DFT results

## a free-standing (-101) film of 8 cation layers cut from monoclinic (P21/c) Hf0.5Zr0.5O2, Hf and Zr in alternate planes, with 3 HF taken up on each face per 35 Å² cell
r2SCAN+rVV10 results
remark: the same calculation in HSE06 missed its lab check; sensitive to the arrangement of H; the k-mesh can miss a band edge
average bulk-referenced IP of the two surfaces: 8.06 eV

## isolated slab with 2 metal-atom layers built from bulk ferroelectric Pca21 HfO2 in the (010) orientation, polar axis c, with 2 H2O taken up on each face per 26 Å² cell
r2SCAN+rVV10 results
remark: the same calculation in HSE06 missed its lab check; sensitive to the arrangement of H; the k-mesh can miss a band edge
average bulk-referenced IP of the two surfaces: 7.04 eV